We ran LAK on r2SCAN geometries on an O atom (bonded to 2 Ga and 1 Zn; 3.19 Å from the defect) at an O vacancy (charge 0; the missing O was bonded to 2 Ga and 1 Zn; nearest metals Ga at 1.6 Å, Zn at 1.8 Å, Ga at 2.3 Å, Ga at 2.5 Å and Zn at 3.4 Å) in amorphous gallium-zinc oxide (2:1 Ga:Zn) (remark: such values missed their lab check; a learned potential made the glass) and found that its ¹⁷O C_Q is 4.18 MHz.
We ran LAK on r2SCAN geometries on an O atom (bonded to 3 Ga; 3.98 Å from the defect) at interstitial H (charge -1; as a hydroxyl; nearest metals Zn at 2.5 Å, Ga at 2.5 Å, Zn at 2.6 Å, Ga at 2.8 Å and Ga at 3.0 Å) in amorphous gallium-zinc oxide (5:1 Ga:Zn) (remark: such values missed their lab check; a learned potential made the glass; metals trap two of the electrons) and found that its ¹⁷O C_Q is 5.05 MHz.
We ran DFT (r2SCAN) on an O atom (bonded to 3 Ga; 2.84 Å from the defect) at an O vacancy holding one H (charge +1; as H on metal; the missing O was bonded to 1 In and 2 Ga; nearest metals Ga at 1.9 Å, Ga at 2.1 Å, In at 2.2 Å, Ga at 3.6 Å and Ga at 3.6 Å) in amorphous indium-gallium oxide (1:5 In:Ga) (remark: such values missed their lab check; a learned potential made the glass) and found that its ¹⁷O C_Q is 6.63 MHz and its η (EFG) is 0.17.
When an O atom (bonded to 2 In and 1 Ga; 2.74 Å from the defect) at an O vacancy with one H 4.4 Å away (charge +1; as H on metal; the missing O was bonded to 1 In and 2 Ga; the metals nearest to the vacant site are Ga at 2.1 Å, Ga at 2.5 Å, In at 2.7 Å, In at 3.1 Å and Ga at 3.2 Å) in amorphous indium-gallium oxide (2:1 In:Ga) is calculated with DFT (r2SCAN) (remark: such values missed their lab check; a learned potential made the glass), the ¹⁷O C_Q is 5.73 MHz and the η (EFG) is 0.13.
We ran HSE06 on r2SCAN geometries on an O atom (bonded to 2 Ga and 1 Zn; 2.91 Å from the defect) at an O vacancy (charge 0; the missing O was bonded to 1 Ga and 2 Zn; nearest metals Ga at 1.5 Å, Zn at 1.5 Å, Zn at 1.8 Å, Ga at 3.1 Å and Zn at 3.2 Å) in amorphous gallium-zinc oxide (1:5 Ga:Zn) (remark: such values missed their lab check; a learned potential made the glass) and found that its ¹⁷O C_Q is 4.25 MHz.
We ran LAK on r2SCAN geometries on an O atom (bonded to 3 Ga; to 2 Ga without the defect; 2.61 Å from the defect) at interstitial H (charge -1; as H on metal; nearest metals Ga at 1.5 Å, Zn at 2.1 Å, Ga at 2.7 Å, Zn at 2.9 Å and Ga at 3.1 Å) in amorphous Ga-Zn oxide (Ga:Zn = 1:1) (remark: such values missed their lab check; a learned potential made the glass; usually not the lowest form at this charge; the sign means little, as η is near 1) and found that its ¹⁷O C_Q is -2.94 MHz.
When an O atom (bonded to 2 In and 2 Ga; 3.51 Å from the defect) at an O vacancy (charge +2; the missing O was bonded to 3 In and 1 Ga; nearest metals In at 2.3 Å, In at 2.3 Å, Ga at 2.5 Å, In at 2.9 Å and Ga at 3.6 Å) in amorphous In-Ga oxide (In:Ga = 1:2) is calculated with DFT (r2SCAN) (remark: such values missed their lab check; a learned potential made the glass; includes a lasting rearrangement of the glass), the ¹⁷O C_Q is 4.80 MHz and the η (EFG) is 0.63.
We ran LAK on r2SCAN geometries on an O atom (bonded to 1 In, 1 Ga and 1 Zn; 2.90 Å from the defect) at an O vacancy holding two H (charge 0; as two H on metals; the missing O was bonded to 1 In, 1 Ga and 1 Zn; nearest metals Ga at 1.7 Å, Zn at 2.0 Å, In at 2.6 Å, Zn at 3.0 Å and In at 3.6 Å) in amorphous InGaZnO4 of low density (5.24 g/cm³) (remark: such values missed their lab check; a learned potential made the glass; includes a lasting rearrangement of the glass) and found that its ¹⁷O C_Q is 4.95 MHz.
When an O atom (bonded to 2 In and 1 Zn; 2.22 Å from the defect) at an O vacancy (charge +2; the missing O was bonded to 2 In and 2 Zn; nearest metals Zn at 2.1 Å, In at 2.2 Å, In at 2.4 Å, Zn at 3.1 Å and In at 3.8 Å) in In-Ga-Zn oxide (amorphous, 3:1:1 metal atomic ratio) is calculated with LAK on r2SCAN geometries (remark: such values missed their lab check; a learned potential made the glass), the ¹⁷O C_Q is 5.34 MHz.
When an O atom (bonded to 2 In and 2 Zn; to 3 In and 1 Zn without the defect; 3.87 Å from the defect) at an O vacancy (charge +2; the missing O was bonded to 1 In and 3 Zn; nearest metals Zn at 1.9 Å, Zn at 2.1 Å, In at 2.5 Å, Zn at 2.6 Å and Zn at 3.1 Å) in In-Ga-Zn oxide (amorphous, 2:1:3 metal atomic ratio) is calculated with DFT (r2SCAN) (remark: such values missed their lab check; a learned potential made the glass), the ¹⁷O C_Q is 2.86 MHz and the η (EFG) is 0.22.
When an O atom (bonded to 1 Ga and 2 Zn; 3.54 Å from the defect) at an O vacancy holding one H (charge +1; as H on metal; the missing O was bonded to 2 In and 1 Ga; nearest metals Ga at 1.9 Å, In at 1.9 Å, In at 2.5 Å, Ga at 2.9 Å and Zn at 3.0 Å) in amorphous In-Ga-Zn oxide (In:Ga:Zn = 2:3:1) is calculated with LAK on r2SCAN geometries (remark: such values missed their lab check; a learned potential made the glass), the ¹⁷O C_Q is 4.39 MHz.
When an O atom (bonded to 1 In and 2 Ga; 2.94 Å from the defect) at interstitial H (charge -1; as a hydroxyl; nearest metals Ga at 2.4 Å, Ga at 2.7 Å, In at 2.8 Å, In at 3.0 Å and Ga at 3.1 Å) in In-Ga-Zn oxide (amorphous, 1:4:1 metal atomic ratio) is calculated with LAK on r2SCAN geometries (remark: such values missed their lab check; a learned potential made the glass; metals trap two of the electrons, and in HSE06 such forms are almost never as stable as charge +1), the ¹⁷O C_Q is -4.27 MHz.
We ran HSE06 on r2SCAN geometries on an O atom (bonded to 2 In, 1 Ga and 1 Zn; 3.97 Å from the defect) at an O vacancy holding one H (charge +1; as H on metal; the missing O was bonded to 2 In and 1 Ga; nearest metals In at 1.9 Å, In at 2.1 Å, Ga at 2.7 Å, Ga at 3.1 Å and Ga at 3.4 Å) in In-Ga-Zn oxide (amorphous, 3:2:1 metal atomic ratio) (remark: such values missed their lab check; a learned potential made the glass) and found that its ¹⁷O C_Q is -2.75 MHz.
We ran HSE06 on r2SCAN geometries on an O atom (bonded to 2 In and 1 Ga; 2.62 Å from the defect) at interstitial H (charge -1; as H on metal; nearest metals In at 1.8 Å, In at 2.0 Å, Ga at 3.1 Å, Ga at 3.5 Å and Ga at 3.7 Å) in amorphous indium-gallium oxide (1:1 In:Ga) (remark: such values missed their lab check; a learned potential made the glass; usually not the lowest form at this charge) and found that its ¹⁷O C_Q is 4.68 MHz.